Calculated properties

We ran transition-state theory on HSE06-D3(BJ)//r²SCAN+rVV10 on the reaction O-H* + O-Zr(NEtMe)3* → (O)2Zr(NEtMe)2* + HNEtMe (later ligand exchange; following O-H* + Zr(NEtMe)4 → O-Zr(NEtMe)3* + HNEtMe; the grafted Zr is bonded to one O of the surface) on OH-terminated amorphous SiO2 (4.1 OH/nm²) (1.45 nm² supercell) (remark: r2SCAN+rVV10 missed its lab check on barriers; may be largely strain; one patch of a glass that a learned potential made) and found that its log10 of the rate constant in s⁻¹ at 100 °C is 11.3, its log10 of the rate constant in s⁻¹ at 200 °C is 11.7, its log10 of the rate constant in s⁻¹ at 300 °C is 11.9 and its log10 of the rate constant in s⁻¹ at 400 °C is 12.1.
When a Ga atom (bonded to 5 O; 3.64 Å from the defect) at interstitial H (charge -1; as H on metal; nearest metals Ga at 1.5 Å, Zn at 2.7 Å, Ga at 2.8 Å, Ga at 3.0 Å and In at 3.0 Å) in low-density amorphous structure of InGaZnO4 at 5.24 grams per cubic centimetre is calculated with HSE06 on r²SCAN geometries (remark: such values missed their lab check; a learned potential made the glass; usually not the lowest form at this charge), the C_Q(⁷¹Ga) is -23.9 MHz.
We ran optB88-vdW//rev-vdW-DF2 on the reaction Ru(MeCp)2* + H* → Ru(MeCp)* + MeCpH* on Ru(0001) (MeCpH: 1-methylcyclopentadiene) (remark: this method puts whole depositions too far uphill) and found that its reaction energy relative to isolated adsorbed species, without coadsorbate interactions is -1.62 eV.
We ran rev-vdW-DF2//r²SCAN+rVV10 on the etch step (*Si)(*SiF)2SiF + H2O(g) + H2O(g) → (*Si)(*SiF)2Si(OH) + HF(g) + H2O(g) (H2O replacing F, with a second H2O as the proton's relay) on Si(110) surface with each topmost Si atom bonded to one F atom (cell area 1.25 nm²) (remark: not checked against measurements) and found that its combined adsorption energy E_ads of both molecules in the pre-reaction complex (negative if favourable) is -1.04 eV, its reaction energy ΔE_r (free reactants → free products) is 0.18 eV, its reaction energy before product desorption (relative to isolated reactants) is -0.29 eV and its ΔE_des for removal of both gas-phase products is 0.47 eV.
When the reaction Ru(dmbd)(CO)3 → C9H9O3Ru* + H* (by C-H scission, on the surface's metal atoms; Ru(dmbd)(CO)3 = tricarbonyl(2,3-dimethylbutadiene)ruthenium) on (110)-oriented Mo with a (2×1) superstructure of O in threefold hollows (one O per two surface Mo atoms) (surface cell area 1.12 nm²) is calculated with optB88-vdW//r²SCAN+rVV10 (remark: r2SCAN+rVV10 missed its lab check on barriers), the E_TS − E(separated reactants) is -0.12 eV.
When the reaction OH(surface) + 1/2 F2(g) → F(surface) + 1/2 O2(g) + 1/2 H2(g) on amorphous HfO2 with 6.7 × 10¹⁴ OH cm⁻² originally, after conversion of 1.7 × 10¹⁴ cm⁻² of them to F (1.20 nm² supercell) is calculated with RPBE//r²SCAN+rVV10 (remark: not checked against measurements; one patch of a glass that a learned potential made), the mean differential reaction energy over the range from zero to this coverage is -1.03 eV.